Within rev-vdW-DF2, an atomically thin sheet of VTe2 (vanadium ditelluride) is found to have an electron affinity of 5.13 eV.

Within HSE06@PBE, an atomically thin sheet of WSSe (double layer, interlayer rotation 180°, S at the Se top site) (remark: doubtful) is found to have an electron affinity of 2.96 eV.

Within PBE+D3+SOC, an atomically thin sheet of Ga2SeS (double layer, interlayer rotation 180°, S at the Se top site) (remark: doubtful) is found to have an electron affinity of 3.68 eV.

Within rev-vdW-DF2, an atomically thin sheet of GeSb2Te4 (GST124) (remark: doubtful) is found to have an electron affinity of 4.38 eV.

A sheet of Bi2S3 (two layers, parallel, S over a deeper S) was studied in SCAN, where its electron affinity equals 5.32 eV.

An atomically thin sheet of ScBiSe2Te was studied in HSE (remark: doubtful), where its electron affinity equals 4.57 eV.

An atomically thin sheet of CdI2 (cadmium iodide) (bilayer, 0° twist, I over deeper-lying I) was studied in DFT-LDA, where its electron affinity equals 4.00 eV.

Within DFT-LDA, an atomically thin sheet of WTe2 (tungsten ditelluride) (bilayer, 180° twist, Te above a hollow site) is found to have an electron affinity of 3.86 eV.